Q: What does DFT-r2SCAN give for neutral H in an interstitial position in LuLaCs2S4 (P-3m1, trigonal) (32 atoms per supercell)?
A: The max. displacement of host atoms is 0.099 Å.

Q: What does DFT-r2SCAN give for neutral B in an interstitial position in BiCr4Se8 (R-3m, rhombohedral) (26 atoms per supercell)?
A: The max. displacement of host atoms is 0.396 Å.